DFT results

compound, symmetry, theory, CIELAB lightness, a* (CIELAB colour), yellowness (b*), chroma in the CIE L*a*b* colour space
Mg2Rh5B3, P4/mbm, r2SCAN, 74, -2, 3, 4
YMg4Ga2, Cmmm, r2SCAN, 84, 2, -3, 3
BaPdAl, P213, r2SCAN, 79, -3, 10, 10
In4SbSe3, I4/mmm, r2SCAN+rVV10, 67, 2, -8, 8